{"formula": "Sn4OF6", "sg": "P212121", "case": "(010) surface", "xc": "r2SCAN", "surface formation energy [J/m²]": 0.13}
{"formula": "(01-15)-oriented PbS2Ti surface", "sg": "R-3m", "xc": "r2SCAN", "surface formation energy [J/m²]": 0.43}
{"formula": "(100)-oriented CdGa3Sr surface", "sg": "I-4m2", "xc": "r2SCAN", "surface formation energy [J/m²]": 0.81}
{"formula": "HgZn2Se3", "sg": "Imm2", "case": "(130) surface", "xc": "r2SCAN", "surface formation energy [J/m²]": 0.41}
{"formula": "(105)-oriented In2SbTe3 surface", "sg": "Immm", "xc": "RPBE", "surface formation energy [J/m²]": 0.07}
{"formula": "(021)-oriented Au11BaZn surface", "sg": "C2/m", "xc": "r2SCAN", "surface formation energy [J/m²]": 0.84}
{"formula": "(11-1)-oriented Bi5Ga2O12 surface", "sg": "C2/m", "xc": "r2SCAN+rVV10", "surface formation energy [J/m²]": 0.66}
{"formula": "(111)-oriented B2Ru2Th surface", "sg": "Fddd", "xc": "r2SCAN", "surface formation energy [J/m²]": 1.93}
{"formula": "ZrTi2", "sg": "P6/mmm", "case": "(30-31) surface", "xc": "r2SCAN", "surface formation energy [J/m²]": 1.98}
{"formula": "(110)-oriented Cu5Ga7Sc surface", "sg": "Imm2", "xc": "r2SCAN", "surface formation energy [J/m²]": 1.06}
{"formula": "(001)-oriented Rh2Si2Zr surface", "sg": "I4/mmm", "xc": "r2SCAN", "surface formation energy [J/m²]": 1.94}
{"formula": "(001)-oriented In5ZnZr6 surface", "sg": "Cmmm", "xc": "r2SCAN", "surface formation energy [J/m²]": 1.85}
{"formula": "(20-21)-oriented AsPt surface", "sg": "P6_3/mmc", "xc": "r2SCAN", "surface formation energy [J/m²]": 0.54}
{"formula": "(210)-oriented F6NaU surface", "sg": "Fm-3m", "xc": "r2SCAN+rVV10", "remark": "perhaps lowered by a distortion", "surface formation energy [J/m²]": 0.20}
{"formula": "Mn3Os13", "sg": "Amm2", "case": "(211) surface", "xc": "r2SCAN", "surface formation energy [J/m²]": 3.12}
{"formula": "(310)-oriented BNiTa4 surface", "sg": "P4/nbm", "case": "nonmagnetic calculation", "xc": "r2SCAN", "surface formation energy [J/m²]": 3.07}
{"formula": "CaHf3N4", "sg": "Cmmm", "case": "(021) surface", "xc": "r2SCAN", "surface formation energy [J/m²]": 1.42}
{"formula": "(10-12)-oriented CuS2Sc surface", "sg": "P3m1", "xc": "r2SCAN+rVV10", "surface formation energy [J/m²]": 0.72}
{"formula": "(001)-oriented CuHfIr surface", "sg": "Imma", "xc": "r2SCAN", "surface formation energy [J/m²]": 2.15}
{"formula": "(110)-oriented Ga2SiTe surface", "sg": "I-42d", "xc": "r2SCAN", "surface formation energy [J/m²]": 0.68}
{"formula": "(103)-oriented As3CsZn4 surface", "sg": "P4/mmm", "xc": "r2SCAN", "surface formation energy [J/m²]": 0.34}
{"formula": "(10-11)-oriented CdN3Zr4 surface", "sg": "P6_3/mmc", "xc": "r2SCAN", "surface formation energy [J/m²]": 1.86}
{"formula": "(10-13)-oriented B6Hf2Y surface", "sg": "P6/mmm", "xc": "PBEsol", "surface formation energy [J/m²]": 2.90}
{"formula": "(100)-oriented face-centered cubic Tl surface", "xc": "r2SCAN", "surface formation energy [J/m²]": 0.37, "lab value": "Tl (phase not stated): mean surface energy 0.562 J/m² (545 K, in vacuum or argon)"}
{"formula": "ZnXe7I8F56", "sg": "C2/m", "case": "(001) surface", "xc": "r2SCAN+rVV10", "surface formation energy [J/m²]": 0.18}
{"formula": "(010)-oriented BMg surface", "sg": "Cmcm", "xc": "r2SCAN", "surface formation energy [J/m²]": 0.92}
{"formula": "Ag2HgGeTe2S2", "sg": "Fmm2", "case": "(100) surface", "xc": "r2SCAN+rVV10", "remark": "perhaps lowered by a distortion", "surface formation energy [J/m²]": 0.36}
{"formula": "(11-1)-oriented GeNi16P5 surface", "sg": "P-1", "case": "nonmagnetic calculation", "xc": "r2SCAN", "surface formation energy [J/m²]": 1.94}
{"formula": "Ti6Ni7Ga16", "sg": "Fm-3m", "case": "(100) surface, no spin", "xc": "r2SCAN", "surface formation energy [J/m²]": 1.52}
{"formula": "Ni2B", "sg": "I4/mcm", "case": "(111) surface, no spin", "xc": "RPBE", "surface formation energy [J/m²]": 2.06}
{"formula": "(001)-oriented Bi4P3Te surface", "sg": "Pm", "xc": "r2SCAN", "remark": "perhaps lowered by a distortion", "surface formation energy [J/m²]": 0.23}
{"formula": "Zr8N5", "sg": "P-4m2", "case": "(001) surface", "xc": "r2SCAN+rVV10", "surface formation energy [J/m²]": 1.92}